Calculated properties

Cd6S5Se (space group #115), Cd-site Hg (site 1 of 3), 1 of 12 replaced / DFT (PBEsol) / calculated largest gap near EF 0.713 eV / calculated energy gap between occupied and unoccupied states 0.713 eV
VPd5As (space group #123), neutral Pd monovacancy (12-fold site), 28-atom host supercell / r2SCAN+rVV10 / density of states within about 0.4 eV of the Fermi energy 0.550 states/eV per atom / spin polarization near EF 50.87 % / largest atomic spin magnetic moment 1.954 μB